First-principles data

With DFT-LDA, we obtain for Bi2As4SeTe8 (space group Cm, no. 8) (on the lattice of Bi2Sb4SeTe8) a computed band gap Eg of 0.24 eV.

Calculations on ordered Sn0.5Ge0.5S2 (space group P2/m, no. 10) with GW (G0W0@PBE) yield a computed band gap Eg of 1.53 eV.

Calculations on In2CuCoLi4 (space group R3m, no. 160) with GGA-PBE yield a computed band gap Eg of 0.00 eV.

With PBE+D3(BJ), we obtain for BiCuCl4 (space group C2/m, no. 12) a computed band gap Eg of 0.65 eV.